Simulation summary

According to vdW-DF3-opt1, Ca2MgZn3 in R-3m has a mean atomic volume of 20.7 Å³ per atom.
At the HSE06 level, BeHg2ZnTe4 in R3m (+1.2% (10-10) biaxial strain) shows a mean atomic volume of 30.8 Å³ per atom.
At the PET-OMat-S (machine-learned potential) level, InGa2AlN2As2 in Pm (under 2 GPa) shows a mean atomic volume of 17.5 Å³ per atom.
At the PBEsol level, LiAgTe in Cmme shows a mean atomic volume of 26.4 Å³ per atom.
According to PET-OMAD-S (machine-learned potential), Cu3In2 in C2/m (remark: doubtful: it relaxed to a cell whose proportions differ from the given one's by over 8%) has a mean atomic volume of 16.2 Å³ per atom.
According to HSE06, SbTe in I4/mmm has a mean atomic volume of 31.3 Å³ per atom.
At the rev-vdW-DF2 level, HfPt2Ni in I4/mmm shows a mean atomic volume of 15.2 Å³ per atom.
According to optB88-vdW, LaAg5 in P6/mmm has a mean atomic volume of 21.7 Å³ per atom.